r²SCAN gives La3In3Al in C2/m a density of electronic states at ε_F of 0.51 per eV per atom.
r²SCAN gives CaNi2GeN in Cmcm a density of electronic states at ε_F of 0.47 per eV per atom.
r²SCAN predicts that Ca2ZnGa7 in P-4m2 has a density of electronic states at ε_F of 0.21 per eV per atom.
r²SCAN gives Zr6Ru5Ir in Immm a density of electronic states at ε_F of 0.40 per eV per atom.
r²SCAN gives Sc5CuAg4 in P4/mmm a density of electronic states at ε_F of 0.68 per eV per atom.
r²SCAN predicts that ZrMnAs in P-62m has a density of electronic states at ε_F of 0.50 per eV per atom.
r²SCAN gives Sc10B2Cl15 in P-1 a density of electronic states at ε_F of 0.35 per eV per atom.
r²SCAN gives La3GaGe in Pmmn a density of electronic states at ε_F of 0.66 per eV per atom.
r²SCAN predicts that SrCo2Ga9 in P6/mmm has a density of electronic states at ε_F of 0.13 per eV per atom.
r²SCAN gives CaAgGa6 in P4/mmm a density of electronic states at ε_F of 0.26 per eV per atom.
r²SCAN predicts that Zr3Ti3Ge2Si in P-62m has a density of electronic states at ε_F of 0.53 per eV per atom.
r²SCAN gives SrRuRhGe2 in I-4m2 a density of electronic states at ε_F of 0.42 per eV per atom.
r²SCAN gives Sc3MgIr4 in R-3m a density of electronic states at ε_F of 0.36 per eV per atom.
r²SCAN predicts that RhZnGa2 in Cmcm has a density of electronic states at ε_F of 0.42 per eV per atom.
r²SCAN gives Ba6Au3Br2 in C2/m a density of electronic states at ε_F of 0.56 per eV per atom.
r²SCAN gives NdPt2Si2 in P4/nmm a density of electronic states at ε_F of 0.45 per eV per atom.
r²SCAN predicts that TiNi2Pd3 in Cmmm has a density of electronic states at ε_F of 0.79 per eV per atom.
r²SCAN gives YCo9Si2 in I41/amd a density of electronic states at ε_F of 0.70 per eV per atom.
r²SCAN gives Sc2CrFe5B2 in P42_12 a density of electronic states at ε_F of 0.38 per eV per atom.
r²SCAN predicts that La2MgPt2Al3 in Cm has a density of electronic states at ε_F of 0.79 per eV per atom.
r²SCAN predicts that Sc4Mo2C3S3 in C2/c has a density of electronic states at ε_F of 0.082 per eV per atom.
r²SCAN gives Cu6AuGa2 in Immm a density of electronic states at ε_F of 0.29 per eV per atom.
r²SCAN+rVV10 predicts that Ag2CuAsSe4 in I-4 has a density of electronic states at ε_F of 0.010 per eV per atom.
r²SCAN predicts that La6Rh2IrPt in R3 has a density of electronic states at ε_F of 0.67 per eV per atom.